First-principles data

According to MEAM (force field), δ-Pd₂Al₃ [P3̄m1] (+1% strain applied along the [11̄00] axis) has a strain energy of 0.419 meV/atom and a uniaxial stress σ (positive in tension) of 0.894 GPa. At the PBEsol level, monoclinic Ag₂CO₃ (-1.5% strain applied along the [100] axis) shows a strain energy of 0.525 meV/atom and a uniaxial stress σ (positive in tension) of -0.655 GPa. According to r2SCAN+D3(BJ), C6H11NO5 [P1] (+1.5% uniaxial strain along [010]) has a strain energy of 0.234 meV/atom and a uniaxial stress σ (positive in tension) of 0.567 GPa. At the r2SCAN level, Mg₂Ir₂Ga₃ [C2/m] ((001) plane strained biaxially by +2.4%, remaining dimensions unchanged) (remark: doubtful) shows a strain energy of 11.75 meV/atom. At the SevenNet-0 (machine-learned potential) level, Ti₂Ta₂Nb₂C₃ [C2/m] (-1.5% strain applied along the [100] axis) shows a strain energy of 1.469 meV/atom and a uniaxial stress σ (positive in tension) of -2.209 GPa. According to r2SCAN, tetragonal SrHfO3 [I4/mcm] (+1.5% uniaxial strain along [110]) has a strain energy of 2.493 meV/atom and a uniaxial stress σ (positive in tension) of 4.074 GPa. At the CHGNet 0.3.0 (machine-learned potential) level, Sr₄Ag₃Sn [Pmm2] (+2% biaxial strain parallel to (001)) shows a strain energy of 2.476 meV/atom and an avg. in-plane stress (+ = tension) of 0.623 GPa. According to MACE-MPA-0 (machine-learned potential), TiWAl6 [C2/m] (+1% uniaxial strain along [100]) has a strain energy of 1.195 meV/atom and a uniaxial stress σ (positive in tension) of 2.554 GPa. At the rigid-ion Morse (force field) level, antiferrodistortive SrTiO₃ (+0.75% biaxial strain parallel to (110)) (remark: doubtful) shows a strain energy of 1.059 meV/atom and an avg. in-plane stress (+ = tension) of 1.861 GPa. At the SevenNet-0 (machine-learned potential) level, NiAs-type ScTe (under +2.25% shear between [11̄00] and [112̄0]) shows a strain energy of 0.590 meV/atom and a shear stress component of 0.333 GPa. At the MACE-MPA-0 (machine-learned potential) level, Sn₃Se₄ [C2/m] (-1% biaxial strain parallel to (001)) shows a strain energy of 0.921 meV/atom and an avg. in-plane stress (+ = tension) of -0.502 GPa. According to MACE-MPA-0 (machine-learned potential), CePt₂Zn₃ [P6/mmm] (-2% biaxial strain parallel to (0001)) has a strain energy of 7.496 meV/atom and an avg. in-plane stress (+ = tension) of -3.519 GPa.